{"compound": "orthorhombic Sb₂TeSe₂(100) surface", "space_group": "Pnma, no. 62", "method": "r²SCAN+D4", "ionization energy [eV]": 5.22}
{"compound": "orthorhombic magnesium silicon arsenide(010) surface", "space_group": "Pna2₁, no. 33", "method": "r2SCAN", "ionization energy [eV]": 5.49}